Simulation summary

Crystal; Space group; System; Theory; Remark; Result
Ta4FeP (tantalum iron phosphide); P4/mcc, tetragonal; (001)-plane biaxial strain: +1.2%; PBEsol+DMFT; -; "maximum PM-phase persistent d-shell moment 0.267 μB; max. instantaneous d moment 1.751 μB; QP mass enhancement 1.096"
AuCuFe2O4 (gold copper iron oxide); P-6m2, hexagonal; fixed AgCuFe2O4 cell; PBEsol+DMFT; doubtful: a control may not isolate what it is meant to, or may not be quite as described; "maximum PM-phase persistent d-shell moment 4.704 μB; max. instantaneous d moment 4.732 μB"
intermetallic Mn3FeCo2; P4/mmm, tetragonal; -; PBEsol+DMFT; -; "maximum PM-phase persistent d-shell moment 3.088 μB; max. instantaneous d moment 3.358 μB"
BaLaMn2S5 (barium lanthanum manganese sulfide); P4/mmm, tetragonal; +1.5% biaxial (001) strain at constant perpendicular cell length; PBEsol+DMFT; -; "maximum PM-phase persistent d-shell moment 3.926 μB; max. instantaneous d moment 4.044 μB"
intermetallic Ni9AuSn2; P4/mmm, tetragonal; -; PBEsol+DMFT; -; "maximum PM-phase persistent d-shell moment 0.310 μB; max. instantaneous d moment 1.023 μB; QP mass enhancement 1.873"
InMnVF6; P312; -3.6% uniaxial strain along [11-20], other dimensions held; PBEsol+DMFT; -; "maximum PM-phase persistent d-shell moment 4.909 μB; max. instantaneous d moment 4.918 μB"
BaRuPtO6; P-31c; -; PBEsol+DMFT; -; "maximum PM-phase persistent d-shell moment 1.616 μB; max. instantaneous d moment 2.191 μB"
TiPt2Al4; R-3m; +0.75% biaxial strain in the (11-20) plane; PBEsol+DMFT; -; "maximum PM-phase persistent d-shell moment 0.602 μB; max. instantaneous d moment 1.746 μB; QP mass enhancement 1.371"
TaNiB; Cmcm; -; PBEsol+DMFT; -; "maximum PM-phase persistent d-shell moment 0.061 μB; max. instantaneous d moment 1.044 μB; QP mass enhancement 1.201"
intermetallic Hf2MoCo6Al3; P4/mmm, tetragonal; -; PBEsol+DMFT; -; "maximum PM-phase persistent d-shell moment 0.668 μB; max. instantaneous d moment 1.804 μB; QP mass enhancement 1.728"
intermetallic Mn3Al; P63/mmc, hexagonal; -; PBEsol+DMFT; not the ground state; "maximum PM-phase persistent d-shell moment 1.418 μB; max. instantaneous d moment 2.384 μB; QP mass enhancement 3.206"
Fe7TlN2; P4/mmm; -; PBEsol+DMFT; -; "maximum PM-phase persistent d-shell moment 2.521 μB; max. instantaneous d moment 2.777 μB"
Ni2RuTaO6; R3; -; PBEsol+DMFT; -; "maximum PM-phase persistent d-shell moment 1.874 μB; max. instantaneous d moment 1.914 μB"
MoFe3Te4 (molybdenum iron telluride); P-43m, cubic; -; PBEsol+DMFT; -; "maximum PM-phase persistent d-shell moment 2.395 μB; max. instantaneous d moment 2.623 μB"
BaNiCl6 (barium nickel chloride); R-3m, rhombohedral; external pressure of 4 GPa; PBEsol+DMFT; -; "maximum PM-phase persistent d-shell moment 0.020 μB; max. instantaneous d moment 1.157 μB"
cubic perovskite CsMnCl3; -; +3% biaxial (001) strain at constant perpendicular cell length; PBEsol+DMFT; -; "maximum PM-phase persistent d-shell moment 4.865 μB; max. instantaneous d moment 4.878 μB"